U3FePt2Ga3 (P-6)
functional: PET-OMat-S (machine-learned potential)
shear sound speed (polycrystalline): 1.975 km/s
Θ_D (elastic): 248.9 K

Cr3FeCo4 (Fmm2)
functional: MEAM (force field)
shear sound speed (polycrystalline): 2.422 km/s
Θ_D (elastic): 362.3 K

Ca4Mg6ZnIn3 (P1)
functional: PET-MAD-S 1.6 (machine-learned potential)
shear sound speed (polycrystalline): 2.489 km/s
Θ_D (elastic): 276.4 K

Pb8Sn2Se6Te3S (Pm)
functional: PET-OMAD-S (machine-learned potential)
shear sound speed (polycrystalline): 1.676 km/s
Θ_D (elastic): 180.9 K